Simulation summary

When Mg₂ZnO₃ [I4/mmm] (biaxially strained by +0.75% in the (001) plane) is calculated with PBEsol, the volume per atom is 10 A^3/atom.
When TaW₂Cu [F4̄3m] is calculated with r2SCAN, the volume per atom is 16 A^3/atom.